First-principles data

C adsorbed on W(110), most favorable site, 1.8 C atoms nm⁻²; BEEF-vdW on rescaled rev-vdW-DF2 geometries (remark: the same calculation in rev-vdW-DF2 missed its lab check on pure metals); C adsorption energy relative to gas-phase CH4 − 2 H2 (negative = exothermic): 0.89 eV